Calculated properties

[r²SCAN+rVV10] free-standing (111) slab of polar orthorhombic (Pca21) ZrO₂ with 5 cation layers, polar c axis, coverage of 4 H₂O per 46 Å² on each face (remark: not checked against measurements): deviation of the cation interplanar spacing d_2,3 from its bulk value (planes indexed from the surface with positive polarization charge) = 0.8 %, deviation of the cation interplanar spacing d_3,4 from its bulk value (planes indexed from the surface with positive polarization charge) = 0.8 %, deviation of the cation interplanar spacing d_4,5 from its bulk value (planes indexed from the surface with positive polarization charge) = 0.1 %
[r²SCAN+rVV10] a free-standing (112) film of 8 cation layers cut from tetragonal (P42/nmc) HfO2, indexed on a 3.6 × 3.6 × 5.2 Å cell, with 1 × (O replaced by NH) on each face per 36 Å² cell (remark: not checked against measurements; it may have no barrier to the lower form; only metastable): interlayer relaxation between cation layers 2 and 3 relative to the bulk (numbered from the surface, averaged over both faces) = 4.8 %, interlayer relaxation between cation layers 3 and 4 relative to the bulk (numbered from the surface, averaged over both faces) = 0.4 %, interlayer relaxation between cation layers 4 and 5 relative to the bulk (numbered from the surface, averaged over both faces) = 0.0 %